formula & system & theory & remark & result \\
\hline
Ti at the Σ3 (112) symmetric tilt boundary with a [11̄0] tilt axis in fcc iridium & replacing Ir, 2.76 solute atoms per nm² & r2SCAN + Landauer transport & this method missed its lab check on pure metals' clean boundaries; the solute hardly binds there; the solute's site lies off the boundary plane; may not be converged & solute contribution to the specific grain boundary resistance 0.144 fΩ m²; resistance–area product (RA) 0.719 fΩ m²; average probability of electron reflection 59.0 %; Landauer conductance per unit cross-sectional area 0.8209 ×10¹⁵ S/m² \\
N on O's site with added H near the interface of amorphous Al2O3 on β-Ga2O3(-201) & depth 1.1 Å in β-Ga₂O₃ (from interface 1) & TASK & one site in one model; a metastable level in HSE06; the passivant doesn't stay bonded at the defect; includes a wider rearrangement of the stack; its depth differs with its charge; the same calculation in HSE06 missed its lab check & charge transition level (CTL) +2/+1 with the β-Ga₂O₃ VBM set to zero 0.80 eV \\